First-principles data

## amorphous HfO2 with 6.7 F per nm², surface Hf atom (bonded to 3 O and 3 F, and to O of the adsorbate; 2.7 Å below the adsorbate-free surface's top heavy atom) beside intact adsorbed MoO2Cl2, coverage 0.84 per nm²
r²SCAN+rVV10 results
remark: one small patch, and a learned potential made the glass; the surface is metastable, as it has a lower form; at best metastable, as a reacted form is lower
shortest bond length Hf-O: 1.96 Å
longest bond length Hf-O: 2.04 Å
shortest bond length Hf-F: 2.18 Å
longest bond length Hf-F: 2.22 Å
bond length Hf-O (to the adsorbate): 2.28 Å